Computed values

When the aqueous cleavage of the Si-Si bond of SiF3-SiH3 (a cluster model of silicon) by NH2O⁻ (3 further explicit waters, etchant at 1 mol/L, associative path) is calculated with ωB97M-V/SMD//B3LYP-D4 (remark: this method missed its lab check), the electronic energy of the fourth transition state relative to the separated reactants (Si-O forms) is -122.0 kJ/mol, the ΔE_elec of adduct IM4 relative to the isolated reactants is -140.5 kJ/mol, the electronic energy of the fifth transition state relative to the separated reactants (Si-Si breaks) is -104.6 kJ/mol, the electronic energy of the fifth intermediate relative to the separated reactants (with the bond broken and a new group on the center) is -123.8 kJ/mol, the electronic energy of the sixth transition state relative to the separated reactants (H transfer) is -110.8 kJ/mol and the ΔE_elec of the product complex vs. separated reactants is -241.7 kJ/mol.
We ran ωB97M-V/SMD//B3LYP-D4 on HF2⁻-induced splitting of SiH2(OH)-SnH3 (SiGeSn model cluster) at its Si–Sn bond under aqueous conditions (3 additional explicit water molecules, 1 M etchant, associative mechanism) (remark: this method missed its lab check) and found that its ΔE_el(TS4, H transfer) vs. separated reactants is -68.4 kJ/mol, its electronic energy of the fourth intermediate relative to the separated reactants (with the bond broken and a new group on the center) is -83.9 kJ/mol, its electronic energy of the fifth transition state relative to the separated reactants (2 H transfers) is -46.0 kJ/mol and its ΔE_elec of the product complex vs. separated reactants is -149.4 kJ/mol.